| Compound | Symmetry | Case | Functional | Calculated band gap [eV] |
|---|---|---|---|---|
| Zr3Ge3N8 | Imm2 | +1% uniaxial strain along [001] | GGA-PBE | 0.7 |